{"compound": "SnGe3", "space_group": "C2", "system": "neutral Ge monovacancy (V_Ge) (site 5 of 5), Sn-rich environment, 36 atoms per supercell", "method": "SCAN", "remark": "doubtful: it includes the strain energy of another functional's geometry", "defect formation enthalpy ΔHf [eV]": 2.08}
{"compound": "RhFeNi2O6", "space_group": "R3", "system": "neutral Fe-on-Rh antisite, 40-atom cell, from the pure elements", "method": "r2SCAN meta-GGA", "defect formation enthalpy ΔHf [eV]": -1.25}
{"compound": "Cs2ZnF5", "space_group": "P4/mmm", "system": "neutral F monovacancy (V_F) (5-fold site), 32-atom supercell, elemental reference states", "method": "PET-MAD-S 1.6 (machine-learned potential)", "defect formation enthalpy ΔHf [eV]": 0.66}
{"compound": "Ag3BrI2", "space_group": "Cm", "system": "neutral Br vacancy, 30-atom cell, from the pure elements", "method": "HSE06 hybrid DFT", "remark": "doubtful: it includes the strain energy of another functional's geometry", "defect formation enthalpy ΔHf [eV]": 3.35}
{"compound": "NbCoTe2", "space_group": "P3m1", "system": "neutral Co-on-Nb antisite defect (Co_Nb), 36-atom supercell, elemental reference states", "method": "MACE-MPA-0 (machine-learned potential)", "remark": "doubtful: it includes the strain energy of another functional's geometry", "defect formation enthalpy ΔHf [eV]": 1.10}
{"compound": "PbSnS2", "space_group": "C2/m", "system": "neutral S vacancy (site 4 of 4), 48-atom cell, from the pure elements", "method": "optB88-vdW", "remark": "doubtful: it includes the strain energy of another functional's geometry", "defect formation enthalpy ΔHf [eV]": 2.66}
{"compound": "PbGe2Br6", "space_group": "R-3m", "system": "neutral Li interstitial, 36-atom cell, from the pure elements", "method": "r2SCAN+rVV10", "remark": "doubtful: the cells may differ in a second way, such as a distortion that only some of them made, so their differences needn't come from the stated change", "defect formation enthalpy ΔHf [eV]": -0.63}
{"compound": "Ba2CuN2", "space_group": "I4/mmm", "system": "neutral interstitial B atom (B_i), 25-atom supercell, elemental reference states", "method": "MACE-MPA-0 (machine-learned potential)", "defect formation enthalpy ΔHf [eV]": -3.28}
{"compound": "AgSnSb", "space_group": "F-43m", "system": "neutral interstitial H atom (H_i), 24-atom supercell, elemental reference states", "method": "TM", "defect formation enthalpy ΔHf [eV]": 0.94}
{"compound": "Ge4SSe3", "space_group": "Pm", "system": "neutral S monovacancy (V_S) (site 1 of 2), 32-atom supercell, elemental reference states", "method": "HSE06 hybrid DFT", "remark": "doubtful: it includes the strain energy of another functional's geometry", "defect formation enthalpy ΔHf [eV]": 2.41}
{"compound": "CaPtAuAl2", "space_group": "P4/nmm", "system": "neutral Ca monovacancy (V_Ca), 30-atom supercell, elemental reference states", "method": "DFT (PBEsol)", "defect formation enthalpy ΔHf [eV]": 3.29}
{"compound": "TaSiTe", "space_group": "P4/nmm", "system": "neutral Si-on-Ta antisite defect (Si_Ta), 24-atom supercell, elemental reference states", "method": "r2SCAN meta-GGA", "remark": "doubtful: it includes the strain energy of another functional's geometry", "defect formation enthalpy ΔHf [eV]": 3.23}
{"compound": "In3Se4", "system": "neutral In monovacancy (V_In) (6-fold site) in a sheet, In-rich environment, 28 atoms per supercell", "method": "DFT (PBEsol)", "defect formation enthalpy ΔHf [eV]": 0.98}
{"compound": "Al8PAs5Sb2", "space_group": "Cm", "system": "neutral As-on-Al antisite (site 8 of 8), 48-atom cell, from the pure elements", "method": "MS0", "remark": "doubtful: it includes the strain energy of another functional's geometry", "defect formation enthalpy ΔHf [eV]": 1.81}
{"compound": "CsGeBrI2", "space_group": "P1", "system": "neutral Ge vacancy, 30-atom cell, from the pure elements", "method": "DFT-LDA", "remark": "doubtful: it includes the strain energy of another functional's geometry", "defect formation enthalpy ΔHf [eV]": 1.17}
{"compound": "Y2CuAl7", "space_group": "P4mm", "system": "neutral Al monovacancy (V_Al) (site 1 of 5), 30-atom supercell, elemental reference states", "method": "optPBE-vdW", "remark": "doubtful: it includes the strain energy of another functional's geometry", "defect formation enthalpy ΔHf [eV]": 0.45}
{"compound": "Ca3Ir2B", "space_group": "C2/c", "system": "neutral B vacancy, 24-atom cell, from the pure elements", "method": "DFT-LDA", "remark": "doubtful: it includes the strain energy of another functional's geometry", "defect formation enthalpy ΔHf [eV]": 1.87}
{"compound": "HfTiInAl", "space_group": "P4mm", "system": "neutral Ti-on-Hf antisite, 32-atom cell, from the pure elements", "method": "r2SCAN meta-GGA", "defect formation enthalpy ΔHf [eV]": -0.07}
{"compound": "La3Si2N3O4", "space_group": "I-4m2", "system": "neutral H interstitial, 48-atom cell, from the pure elements", "method": "r2SCAN+D3(BJ)-ATM", "remark": "doubtful: the cell isn't fully relaxed", "defect formation enthalpy ΔHf [eV]": 1.60}
{"compound": "SrYBS4", "space_group": "P21/m", "system": "neutral S-on-B antisite defect (S_B), 28-atom supercell, elemental reference states", "method": "r2SCAN meta-GGA", "defect formation enthalpy ΔHf [eV]": 3.99}
{"compound": "VMoMn4", "space_group": "F-43m", "system": "neutral Mo monovacancy (v_Mo), 24-atom supercell, elemental reference states", "method": "r2SCAN meta-GGA", "defect formation enthalpy ΔHf [eV]": 3.61}
{"compound": "Al7P5As2", "space_group": "Cm", "system": "neutral Al monovacancy (V_Al) (site 1 of 7), 42-atom supercell, elemental reference states", "method": "SevenNet-0+D3(BJ) (machine-learned potential)", "defect formation enthalpy ΔHf [eV]": 3.12}
{"compound": "TaSnS3Se", "space_group": "P3m1", "system": "neutral Se monovacancy (V_Se), 24-atom supercell, elemental reference states", "method": "r2SCAN+D3(BJ)", "defect formation enthalpy ΔHf [eV]": 2.51}
{"compound": "Sc2HfIr9", "space_group": "P4/mmm", "system": "neutral interstitial B atom (B_i), 24-atom supercell, elemental reference states", "method": "HSE06 hybrid DFT", "remark": "doubtful: it includes the strain energy of another functional's geometry", "defect formation enthalpy ΔHf [eV]": -2.32}
{"compound": "Ir2Pt6GeSi7", "space_group": "Pm", "system": "neutral Pt monovacancy (V_Pt) (site 3 of 6), 32-atom supercell, elemental reference states", "method": "r2SCAN meta-GGA", "defect formation enthalpy ΔHf [eV]": 1.65}
{"compound": "LaCu4Ga6", "space_group": "P-6m2", "system": "neutral La-on-Cu antisite defect (La_Cu) (8-fold site), 33-atom supercell, elemental reference states", "method": "optB88-vdW", "remark": "doubtful: it includes the strain energy of another functional's geometry", "defect formation enthalpy ΔHf [eV]": 2.72}
{"compound": "Sc2CoNiGa10", "space_group": "P4/mmm", "system": "neutral interstitial C atom (C_i), 28-atom supercell, elemental reference states", "method": "PET-MAD-S 1.6 (machine-learned potential)", "defect formation enthalpy ΔHf [eV]": 1.72}
{"compound": "La2Ir", "space_group": "P-3m1", "system": "neutral H interstitial, 27-atom cell, La-rich", "method": "SCAN+rVV10", "remark": "doubtful: it includes the strain energy of another functional's geometry", "defect formation enthalpy ΔHf [eV]": -0.63}
{"compound": "Sr8AsP5", "space_group": "I-4", "system": "neutral P monovacancy (V_P) (site 2 of 2), 28-atom supercell, elemental reference states", "method": "DFT-LDA", "remark": "doubtful: it includes the strain energy of another functional's geometry", "defect formation enthalpy ΔHf [eV]": 0.12}
{"compound": "Hf3Rh3Ni2B", "space_group": "P-62m", "system": "neutral Rh-on-Hf antisite defect (Rh_Hf), 27-atom supercell, elemental reference states", "method": "HSE06 hybrid DFT", "remark": "doubtful: it includes the strain energy of another functional's geometry", "defect formation enthalpy ΔHf [eV]": 1.87}
{"compound": "HfZrSe2Te2", "space_group": "P3m1", "system": "neutral Zr monovacancy (V_Zr) (site 1 of 2), 48-atom supercell, elemental reference states", "method": "r2SCAN-L", "remark": "doubtful: it includes the strain energy of another functional's geometry", "defect formation enthalpy ΔHf [eV]": 5.03}
{"compound": "Sn7Ge4Si", "space_group": "P3m1", "system": "neutral Ge monovacancy (V_Ge) (site 2 of 4), 36-atom supercell, elemental reference states", "method": "DFT (PBEsol)", "defect formation enthalpy ΔHf [eV]": 1.60}